Simulation summary

* TaNbO5 (Cc): DD-RSH-CAM computed widest band gap in the vicinity of the Fermi level 5.500 eV, computed energy gap between occupied and unoccupied states 5.500 eV
* monoclinic Sn2PtSe6 (C2/m), Cl-on-Se substitution (next to 1 Pt and 2 Sn), substituted fraction x = 1/18: optB88-vdW computed widest band gap in the vicinity of the Fermi level 0.396 eV, computed energy gap between occupied and unoccupied states 0.000 eV